Calculated properties

diffusion of the pair of substitutional Ru and a vacancy on Ni sites along the (110) twin boundary in MnP-type NiSi by RPBE (remark: not checked against measurements) -> segregation energy from the same defect in bulk NiSi (negative if bound) -0.49 eV